Computed values

CrLiGe2O6 pyroxene
functional: DFT (PBEsol)
isotropic shear modulus: 56.0 GPa
isotropic modulus of elasticity E: 143 GPa
isotropic Poisson ratio ν: 0.276
elastic stiffness coefficient c11: 190 GPa
elastic stiffness coefficient c12: 87.2 GPa
elastic stiffness coefficient c13: 73.0 GPa